First-principles data

According to MACE-MPA-0 (machine-learned potential), HfZr2Se6 (space group I4/mmm) has a single-crystal elastic constant C11 of 82.39 GPa, a single-crystal elastic constant C12 of 93.86 GPa, a single-crystal elastic constant C13 of 61.93 GPa, a single-crystal elastic constant C33 of 113.0 GPa and a single-crystal elastic constant C44 of -5.05 GPa.

According to SevenNet-0 (machine-learned potential), bcc ruthenium metal (remark: doubtful: the cell is unstable against strain in DFT) has a single-crystal elastic constant C11 of 311.7 GPa, a single-crystal elastic constant C12 of 322.8 GPa and a single-crystal elastic constant C44 of 30.72 GPa.

According to r2SCAN+rVV10, face-centered cubic tungsten (remark: doubtful: the cell is unstable against strain in DFT) has a single-crystal elastic constant C11 of 12.60 GPa, a single-crystal elastic constant C12 of 464.1 GPa and a single-crystal elastic constant C44 of -210.5 GPa.

At the r²SCAN level, SnSrO2 (space group P4mm) (in the BaSnO2 lattice) shows a single-crystal elastic constant C11 of 64.51 GPa, a single-crystal elastic constant C12 of 66.47 GPa, a single-crystal elastic constant C13 of 21.60 GPa, a single-crystal elastic constant C33 of 12.61 GPa and a single-crystal elastic constant C44 of 13.70 GPa.

According to WC, PbMgS2 (space group R3m) (remark: doubtful: the cell is unstable against strain in DFT) has a single-crystal elastic constant C11 of 44.13 GPa, a single-crystal elastic constant C12 of 39.26 GPa, a single-crystal elastic constant C13 of 31.58 GPa, a single-crystal elastic constant C33 of 73.56 GPa and a single-crystal elastic constant C44 of -24.93 GPa.

At the PET-OMat-S (machine-learned potential) level, Cu2ClI (space group R-3m) shows a single-crystal elastic constant C11 of 60.10 GPa, a single-crystal elastic constant C12 of 49.00 GPa, a single-crystal elastic constant C13 of 32.82 GPa, a single-crystal elastic constant C33 of 69.95 GPa and a single-crystal elastic constant C44 of -3.61 GPa.

According to GGA-PBE, AgAsO3 (space group R3m) (remark: doubtful: the cell is unstable against strain in DFT) has a single-crystal elastic constant C11 of -7.06 GPa, a single-crystal elastic constant C12 of 53.45 GPa, a single-crystal elastic constant C13 of -0.42 GPa, a single-crystal elastic constant C33 of 20.64 GPa and a single-crystal elastic constant C44 of -33.67 GPa.

According to PET-OMat-S (machine-learned potential), HgPbBi2 (space group P4/mmm) has a single-crystal elastic constant C11 of 48.24 GPa, a single-crystal elastic constant C12 of 51.53 GPa, a single-crystal elastic constant C13 of 35.22 GPa, a single-crystal elastic constant C33 of 65.77 GPa and a single-crystal elastic constant C44 of 5.66 GPa.

At the PBE+D4 level, dicopper oxide (space group Fm-3m) (remark: doubtful: the cell is unstable against strain in DFT) shows a single-crystal elastic constant C11 of 158.8 GPa, a single-crystal elastic constant C12 of 114.0 GPa and a single-crystal elastic constant C44 of -25.30 GPa.

According to GGA-PBEsol, ordered Zr0.25Ti0.75N (space group Pm-3m) (remark: doubtful) has a single-crystal elastic constant C11 of 629.2 GPa, a Hill-averaged Poisson ratio of 0.234 and a longitudinal sound velocity vl (polycrystalline) of 9.415 km s⁻¹.

At the PET-MAD-S 1.6 (machine-learned potential) level, AgK5S3 (space group P-62m) (remark: doubtful: the cell is unstable against strain in DFT) shows a single-crystal elastic constant C11 of 36.48 GPa, a single-crystal elastic constant C12 of 28.84 GPa, a single-crystal elastic constant C13 of 0.20 GPa, a single-crystal elastic constant C33 of 21.70 GPa and a single-crystal elastic constant C44 of -84.26 GPa.

According to PET-OMat-S (machine-learned potential), BiAuAg2 (space group F-43m) has a single-crystal elastic constant C11 of 60.16 GPa, a single-crystal elastic constant C12 of 77.96 GPa and a single-crystal elastic constant C44 of 10.83 GPa.

According to r²SCAN, Sc2BeP2S (space group P-6m2) (remark: doubtful: the cell is unstable against strain in DFT) has a single-crystal elastic constant C11 of 100.1 GPa, a single-crystal elastic constant C12 of 43.53 GPa, a single-crystal elastic constant C13 of 47.00 GPa, a single-crystal elastic constant C33 of 197.2 GPa and a single-crystal elastic constant C44 of -34.23 GPa.

According to PET-MAD-S 1.6 (machine-learned potential), NbWCN (space group P4/mmm) (in the TiNbCN lattice) has a single-crystal elastic constant C11 of 349.0 GPa, a single-crystal elastic constant C12 of 358.1 GPa, a single-crystal elastic constant C13 of 147.8 GPa, a single-crystal elastic constant C33 of 615.4 GPa and a single-crystal elastic constant C44 of 34.48 GPa.

At the PET-MAD-S 1.6 (machine-learned potential) level, LuNbN2F2 (space group P-4m2) shows a single-crystal elastic constant C11 of 277.0 GPa, a single-crystal elastic constant C12 of 180.3 GPa, a single-crystal elastic constant C13 of 59.49 GPa, a single-crystal elastic constant C33 of 218.0 GPa and a single-crystal elastic constant C44 of -129.0 GPa.

At the GGA-PBE level, zinc-blende lead(II) selenide (remark: doubtful: the cell is unstable against strain in DFT) shows a single-crystal elastic constant C11 of 33.53 GPa, a single-crystal elastic constant C12 of 29.30 GPa and a single-crystal elastic constant C44 of -4.71 GPa.

At the SevenNet-l3i5 (machine-learned potential) level, Y2InHf2N5 (space group R-3m) shows a single-crystal elastic constant C11 of 261.6 GPa, a single-crystal elastic constant C12 of 112.5 GPa, a single-crystal elastic constant C13 of 40.37 GPa, a single-crystal elastic constant C33 of 167.2 GPa and a single-crystal elastic constant C44 of -30.55 GPa.

According to LDA, disodium oxide (space group Pn-3m) has a single-crystal elastic constant C11 of 30.63 GPa, a single-crystal elastic constant C12 of 37.11 GPa and a single-crystal elastic constant C44 of 14.20 GPa.

According to MACE-MPA-0 (machine-learned potential), bcc gold has a single-crystal elastic constant C11 of 132.8 GPa, a single-crystal elastic constant C12 of 142.8 GPa and a single-crystal elastic constant C44 of 52.01 GPa.

According to MACE-MPA-0 (machine-learned potential), MoNb (space group R-3m) has a single-crystal elastic constant C11 of 285.8 GPa, a single-crystal elastic constant C12 of 167.9 GPa, a single-crystal elastic constant C13 of 141.7 GPa, a single-crystal elastic constant C33 of 344.4 GPa and a single-crystal elastic constant C44 of 8.56 GPa.

According to PET-OMat-S+D3(BJ) (machine-learned potential), Cd3Cs2As2Se (space group P6/mmm) (remark: doubtful: the cell is unstable against strain in DFT) has a single-crystal elastic constant C11 of 15.97 GPa, a single-crystal elastic constant C12 of 19.84 GPa, a single-crystal elastic constant C13 of 10.45 GPa, a single-crystal elastic constant C33 of 25.38 GPa and a single-crystal elastic constant C44 of 16.68 GPa.

According to GGA-PBEsol, lithia (space group Pn-3m) (remark: doubtful: the cell is unstable against strain in DFT) has a single-crystal elastic constant C11 of 47.61 GPa, a single-crystal elastic constant C12 of 56.29 GPa and a single-crystal elastic constant C44 of 31.86 GPa.

At the r²SCAN level, bcc metallic lead (remark: doubtful: the cell is unstable against strain in DFT) shows a single-crystal elastic constant C11 of 29.79 GPa, a single-crystal elastic constant C12 of 53.32 GPa and a single-crystal elastic constant C44 of 17.92 GPa.

At the PET-OMAD-S (machine-learned potential) level, PdPtSbP (space group P3m1) shows a single-crystal elastic constant C11 of 149.5 GPa, a single-crystal elastic constant C12 of 106.8 GPa, a single-crystal elastic constant C13 of 128.5 GPa, a single-crystal elastic constant C33 of 172.9 GPa and a single-crystal elastic constant C44 of -70.89 GPa.

At the GGA-PBEsol level, Sr3Nb2O8 (space group R-3m) (remark: doubtful: the cell is unstable against strain in DFT) shows a single-crystal elastic constant C11 of 103.2 GPa, a single-crystal elastic constant C12 of 46.80 GPa, a single-crystal elastic constant C13 of 73.89 GPa, a single-crystal elastic constant C33 of 221.2 GPa and a single-crystal elastic constant C44 of -18.05 GPa.

At the GGA-PBEsol level, NaBrF (space group I4/mmm) (remark: doubtful: the cell is unstable against strain in DFT) shows a single-crystal elastic constant C11 of 62.99 GPa, a single-crystal elastic constant C12 of 2.03 GPa, a single-crystal elastic constant C13 of 13.05 GPa, a single-crystal elastic constant C33 of 86.74 GPa and a single-crystal elastic constant C44 of -9.85 GPa.

At the r²SCAN level, GeTiO4 (space group F-43m) (in the GeSiO4 lattice) shows a single-crystal elastic constant C11 of 214.9 GPa, a single-crystal elastic constant C12 of 234.8 GPa and a single-crystal elastic constant C44 of -17.45 GPa.

According to PET-OMat-S (machine-learned potential), In (space group I4/mmm) has a single-crystal elastic constant C11 of 55.92 GPa, a single-crystal elastic constant C12 of 18.28 GPa, a single-crystal elastic constant C13 of 30.95 GPa, a single-crystal elastic constant C33 of 48.89 GPa and a single-crystal elastic constant C44 of 22.05 GPa. Measurements on it find a C11 of 45.35 GPa (bct, single crystal, 300 K), a C12 of 40 GPa (single crystal), a C13 of 41.51 GPa (bct, single crystal, 300 K), a C33 of 45.15 GPa (bct, single crystal, 300 K) and a C44 of 6.51 GPa (tetragonal, single crystal, 300 K, adiabatic).

At the MACE-MPA-0 (machine-learned potential) level, Be2Cd2S3Te (space group P3m1) shows a single-crystal elastic constant C11 of 62.83 GPa, a single-crystal elastic constant C12 of 36.73 GPa, a single-crystal elastic constant C13 of 48.34 GPa, a single-crystal elastic constant C33 of 138.9 GPa and a single-crystal elastic constant C44 of -1.67 GPa.

According to PET-OMat-S (machine-learned potential), beta-ZnNi (space group Pm-3m) has a single-crystal elastic constant C11 of 139.9 GPa, a single-crystal elastic constant C12 of 154.7 GPa and a single-crystal elastic constant C44 of 105.8 GPa.

According to SevenNet-0 (machine-learned potential), Sr2ZrGeS6 (space group P-3m1) has a single-crystal elastic constant C11 of 66.52 GPa, a single-crystal elastic constant C12 of 33.57 GPa, a single-crystal elastic constant C13 of 15.25 GPa, a single-crystal elastic constant C33 of 86.59 GPa and a single-crystal elastic constant C44 of -20.89 GPa.

At the MACE-MPA-0 (machine-learned potential) level, Ta2NbVC3 (space group R3m) shows a single-crystal elastic constant C11 of 514.0 GPa, a single-crystal elastic constant C12 of 194.5 GPa, a single-crystal elastic constant C13 of 189.7 GPa, a single-crystal elastic constant C33 of 337.1 GPa and a single-crystal elastic constant C44 of -11.68 GPa.